1. BaLa2Te3 [P-3m1]: r²SCAN+rVV10 ρ × λ (worst axis) 59.2 ×10⁻¹⁶ Ω m²